First-principles data

Compound & Symmetry & System & Theory & Remark & Energy of substitution [eV] \\
\hline
SnSi5 & P2/m & In incorporated on the Sn sublattice (InSn), 1 in 4 & RPBE & doubtful: it includes the strain energy of another functional's geometry & 0.46 \\
CdZn2S3 & I-4m2 & Au incorporated on the Cd sublattice (AuCd), 1 in 5 & RPBE & doubtful: it includes the strain energy of another functional's geometry & 2.28 \\
PtPdSe4 & P21/c & P incorporated on the Se sublattice (PSe) (site 2 of 2), 1 in 16 & DFT-LDA & doubtful: it includes the strain energy of another functional's geometry & -0.54 \\
ordered HfTa0.5Nb0.5N2 & P-6m2 & Na incorporated on the Hf sublattice (NaHf), 1 in 8 & SevenNet-l3i5 (machine-learned potential) & - & 2.16 \\
SnPtS2Se2 & P3m1 & Bi incorporated on the Se sublattice (BiSe) (site 1 of 2), 1 in 8 & GGA-PBE & doubtful: it includes the strain energy of another functional's geometry & 1.01 \\
ordered W0.5Mo0.5N & P-3m1 & Hf incorporated on the W sublattice (HfW), 1 in 9 & GGA-PBEsol & doubtful & -2.28 \\
ordered SnS1.5Te0.5 & R-3m & As incorporated on the S sublattice (AsS), 1 in 12 & DFT-LDA & - & 1.56 \\
Au3Cu & P4/mmm & Co incorporated on the Cu sublattice (CoCu), 1 in 8 & DFT-LDA & doubtful: it includes the strain energy of another functional's geometry & 0.91 \\
tetragonal scheelite BiVO4 & - & Pb incorporated on the Bi sublattice (Pb_Bi), 1 in 4 & GGA-PBE & doubtful: it includes the strain energy of another functional's geometry & 1.31 \\
ordered Ge0.5Si2.5N4 & Pm & C incorporated on the N sublattice (CN) (site 6 of 8), 1 in 16 & r²SCAN & doubtful: it includes the strain energy of another functional's geometry & 3.56 \\
Ga2NP & P-4m2 & S substituting for N, 1 in 8 & DFT-LDA & - & -0.74 \\
SrZrB4C4 & P4/m & Y incorporated on the Sr sublattice (YSr), 1 in 4 & DFT-LDA & doubtful: it includes the strain energy of another functional's geometry & -1.16 \\
CrSi2 & I4/mmm & Re substituting for Cr, 1 in 9 & GGA-PBEsol & - & 0.23 \\
HfNbO4 & P-4m2 & Bi substituting for Nb, 1 in 4 & GGA-PBE & doubtful: it includes the strain energy of another functional's geometry & 1.42 \\
SnGeSiN4 & Cc & Nb incorporated on the Sn sublattice (NbSn), 1 in 4 & PET-OMat-S+D3(BJ) (machine-learned potential) & - & -1.83 \\
HfMoCN & P3 & W substituting for Mo (6-fold site), 1 in 9 & GGA-PBEsol & - & -0.06 \\
β-HgS & F-43m & Li incorporated on the Hg sublattice (LiHg), 1 in 16 & DFT-LDA & - & -1.17 \\
Ga5AlP3As3 & P1 & Sn incorporated on the As sublattice (SnAs) (next to 4 Ga), 1 in 9 & PET-OMat-S+D3(BJ) (machine-learned potential) & - & 1.71 \\
tetragonal BiOI & - & Cd incorporated on the Bi sublattice (CdBi), 1 in 8 & PET-OMat-S+D3(BJ) (machine-learned potential) & - & 0.91 \\
NbMo3C2N2 & P3m1 & S substituting for N (next to 3 Mo and 3 Nb), under +1.2% of biaxial strain in the (0001) plane, 1 in 8 & GGA-PBE & - & 1.45 \\
O3-type NaCrS2 & R-3m & Br incorporated on the S sublattice (BrS), 1 in 14 & r²SCAN & - & 0.82 \\
Li3PS4 & Fmm2 & Si incorporated on the P sublattice (SiP), under -0.75% of biaxial strain in the (110) plane (on the ordered crystal's own axes), 1 in 4 & SevenNet-0+D3(BJ) (machine-learned potential) & - & -0.79 \\
ordered CdS0.5Se0.5 & P1 & P incorporated on the S sublattice (PS) (site 1 of 3), 1 in 6 & vdW-DF & doubtful: it includes the strain energy of another functional's geometry & 2.42 \\
ordered Cd0.5Zn0.5S & R3m & Cu incorporated on the Zn sublattice (CuZn), 1 in 7 & GGA-PBEsol & - & 1.79 \\